DFT results

Ir on Si's site in 4H-SiC [P63mc] (4H polytype, charge -2, spin 3/2, on the hexagonal site of Si, about C3v symmetry, nucleus: C with 3 Si at 1.82 to 1.83 Å and 1 Ir at 2.08 Å, 2.08 Å from the atom with the most spin) was studied in PBEsol on HSE06 geometries, where its isotropic ¹³C hyperfine coupling constant equals 4.08 MHz, its dipolar ¹³C hyperfine coupling constant T (A∥ = a_iso + 2T) equals 2.93 MHz and its Voronoi spin population of the atom equals 0.161 electrons.

Within DD-PBE0 on HSE06 geometries, vanadium on a lattice site in C [Fd3̄m] (charge 0, spin 1/2, about D2d symmetry, nucleus: C with 4 C at 1.53 to 1.55 Å, 3.92 Å from the atom with the most spin, mean of 4 alike) is found to have an isotropic ¹³C hyperfine coupling constant of -1.09 MHz, a dipolar ¹³C hyperfine coupling constant T (A∥ = a_iso + 2T) of 0.17 MHz and a Voronoi spin population of the atom of -0.001 electrons.